- OH-terminated amorphous HfO$_2$ (6.7 OH nm⁻²), H2O adsorbed on a full inhibitor layer of 2,2,6,6-tetramethyl-3,5-heptanedione (enol) (bound by Hthd + OH* → C11H19O2* + H2O; 1.7 per nm²), surface cell area 1.19 nm²: transition-state theory on optB88-vdW//r2SCAN+rVV10 (remark: r2SCAN+rVV10 missed its lab check on layers' densities and losses; one patch of a glass that a learned potential made) E$_a$(molecular desorption, 250 °C) in the Arrhenius rate law 1.02 eV, log10 of the first-order rate constant for molecular desorption in s⁻¹ at 150 °C 4.7, log10 of the first-order rate constant for molecular desorption in s⁻¹ at 250 °C 7.1, log10 of the first-order rate constant for molecular desorption in s⁻¹ at 350 °C 8.6, log10 of the first-order rate constant for molecular desorption in s⁻¹ at 450 °C 9.7